In the lab, bulk MgF2 (P42/mnm) shows a band gap of 12.0 eV. We ran LDA on the (001) surface of sellaite (MgF2) (t_film = 4.5 Å) and found that its theoretical band gap is 5.66 eV. We ran HSE06 on a (10-10) thin film of Al1 As1 (~14 Å thick, outermost As replaced by Sb) and found that its theoretical band gap is 1.20 eV. When tetragonal In4 N12 Sc1 Y7 (space group I4/mmm) is calculated with HSEsol, the theoretical band gap is 1.01 eV. When the (11-20) hexagonal Al1 O6 Sc1 Y2 surface (space group P-6m2) (t_film = 7.0 Å) is calculated with HSE03, the theoretical band gap is 4.33 eV. When the (11-20) trigonal ordered Cd0.5Hg0.5Te surface (space group P3m1) (t_film = 9.2 Å) is calculated with HSE06+D4, the theoretical band gap is 1.92 eV. We ran HSE06 on the (11-20) hexagonal In2 Mg1 N4 Ti1 surface (space group P-6m2) (t_film = 8.8 Å) and found that its theoretical band gap is 1.22 eV. When the (11-20) rhombohedral C1 N1 Nb1 Zr1 surface (space group R3m) (t_film = 9.6 Å) is calculated with PBE, the theoretical band gap is 0.00 eV. We ran PBE+D3 on the (11-20) surface of Cd5STe4 (space group R3m) (6.9 Å film) and found that its theoretical band gap is 1.52 eV.